First-principles data

Within r²SCAN+rVV10, the reaction Al-O + HF → Al-F + H-O of one molecule with one Al-O bond in Zr2Al2O7 with an amorphous structure (at one 1.78 Å bond picked as typical, with the attacked Al bonded to 5 O, and the leaving O to 2 Al and 1 Zr at angles of 95° and 136° to the bond, before the molecule comes) (remark: a learned potential made the glass) is found to have a Bader effective charge of the Al being attacked of 2.50 e and a QTAIM charge of the leaving O atom of -1.57 e. Within r²SCAN+rVV10//rev-vdW-DF2, RhO(chd)* dissociation to RhO* + chd* on the (211) surface of rhodium (chd: 1,3-cyclohexadiene) (remark: the same calculation in rev-vdW-DF2 missed its lab check; the barrier may be too low, as DFT didn't follow the whole path; the slab's lower magnetic state isn't used) is found to have a transition-state energy relative to the adsorbed reactant of 0.13 eV. A Zn atom (bonded to 4 O; 3.51 Å from the defect) at an O vacancy (charge 0; the missing O was bonded to 3 In; nearest metals In at 1.8 Å, In at 1.9 Å, In at 2.5 Å, In at 3.2 Å and Zn at 3.5 Å) in a-In–Ga–Zn–O with cation ratio In:Ga:Zn = 2:1:2 was studied in LAK on r²SCAN geometries (remark: such values missed their lab check; a learned potential made the glass), where its ⁶⁷Zn C_Q equals 16.9 MHz. Within HISS + one-dimensional multiphonon theory with HSE06 coupling, an Os_{Hf} center in baddeleyite-type hafnium(IV) oxide (net magnetization 1 μB (q = -1), 0 μB (q = -2)) (remark: such values missed their lab check badly, and real capture can be far faster) is found to have a σ_n (direct multiphonon, 300 K, q = -1) of 4.5e-17 cm². An unsupported Ø 1.69 nm nanowire with [110] axial orientation, made of iridium [Fm-3m, no. 225] (periodic cell containing 43 atoms) was studied in PBEsol on rescaled r²SCAN geometries (remark: not checked against measurements), where its excess energy with respect to bulk at 0 K equals 0.649 eV atom⁻¹ and its excess energy per unit nominal surface area at 0 K equals 3.12 J m⁻². The (3 3 -2) surface of WSi2 (C11b structure, unreconstructed, vicinal to (110), third lowest-energy edge termination in PBEsol at midway chemical potentials, whose least coordinated atom is W with 5 neighbours, with 1 fewer Si atom per period than the crystal and its terraces would have) was studied in PBEsol (remark: not checked against measurements), where its work function equals 4.11 eV. Within ωB97M-V/SMD//B3LYP-D4 with no outer waters, aqueous [Ru(NH3)4(OH)(H2O)]⁺ (octahedral, singlet) is found to have a lowest Wiberg bond order from Ru to ammonia of 0.35, a highest Wiberg bond order from Ru to ammonia of 0.42, a WBI of the Ru–O(hydroxide) bond of 0.34 and a Wiberg bond index between ruthenium and the aqua ligand of 0.22. perovskite BaTiO3 with 2 Zr for Ti in 8 formula units (one quasi-random cell, stress-free, space group Cm, pseudocubic axes a ≤ b ≤ c, single domain at 0 K and fixed strain) was studied in PBEsol (remark: the same calculation in r2SCAN+rVV10 missed its lab check; the cell is polar, so this may be a frozen ferroelectric's response), where its lowest principal static dielectric constant equals 26.8, its intermediate principal static dielectric constant equals 50.6 and its max. principal static k-value equals 55.6. Within rev-vdW-DF2, decomposition of adsorbed CHCHCHCCH to adsorbed CHCHCCH and adsorbed CH on Al-terminated θ-CuAl2(001) is found to have a breaking C–C bond length in the transition state of 2.04 Å, an imaginary frequency of the transition state (magnitude, rigid slab) of 305 cm⁻¹, a net charge on the adsorbate at the saddle point (Bader partitioning) of -4.24 e and a zero-point energy contribution to the forward activation barrier of -0.11 eV. Within harmonic transition-state theory on optB88-vdW//rev-vdW-DF2, the reaction MoH2Cp2* + O* → MoH2(cyclo[CCHCHCHCH])(Cp)* + OH* on Mo(111) (remark: the same calculation in rev-vdW-DF2 missed its lab check on barriers) is found to have a common logarithm of the rate constant of the forward reaction in s⁻¹ per site, at 200 °C and unit coverages of 6.0, a common logarithm of the rate constant of the forward reaction in s⁻¹ per site, at 300 °C and unit coverages of 7.2, a common logarithm of the rate constant of the forward reaction in s⁻¹ per site, at 400 °C and unit coverages of 8.1 and a base-10 logarithm of the per-site reverse rate constant in s⁻¹ at 300 °C and unit coverages of -4.4. SiHCl3 on the Si-terminated PtSi(011) surface (axes b < a < c) was studied in RPBE//rev-vdW-DF2 (remark: the same calculation in rev-vdW-DF2 missed its lab check), where its adsorption energy ΔE_ads (exothermic negative) equals 0.23 eV and its ΔE_form with HCl, SiH4 and H2 gases as the energy reference equals -1.91 eV. SiCl3OH adsorbed on Si-terminated tetragonal MoSi2(112) was studied in detailed balance with unit sticking on optB88-vdW//rev-vdW-DF2 (remark: the same calculation in rev-vdW-DF2 missed its lab check on binding energies), where its log10 k_des(200 °C) in s⁻¹ equals 10.7, its log10 k_des(300 °C) in s⁻¹ equals 11.7 and its log10 k_des(400 °C) in s⁻¹ equals 12.4.